DFT results

ZrIrZn2 in Pmmn was studied in DFT-r2SCAN, where its Im ε$_{inter}$ at ħω = 0.5 eV equals 15, its Im ε$_{inter}$ at ħω = 0.75 eV equals 12, its Im ε$_{inter}$ at ħω = 1 eV equals 11, its Im ε$_{inter}$ at ħω = 1.25 eV equals 13, its Im ε$_{inter}$ at ħω = 1.5 eV equals 22 and its Im ε$_{inter}$ at ħω = 2 eV equals 24. Y$_3$GaSi in Cmmm, #65 was studied in DFT-r2SCAN, where its Im ε$_{inter}$ at ħω = 3 eV equals 8.9 and its Im ε$_{inter}$ at ħω = 5 eV equals 9.0. Within r2SCAN+rVV10, AuBi$_2$As in R$\bar{3}$m, #166 is found to have an Im ε$_{inter}$ at ħω = 3 eV of 4.8 and an Im ε$_{inter}$ at ħω = 5 eV of 2.1. Within DFT-r2SCAN, CuPd$_2$Te$_4$ in C2/m, #12 is found to have an Im ε$_{inter}$ at ħω = 3 eV of 5.1 and an Im ε$_{inter}$ at ħω = 5 eV of 5.9.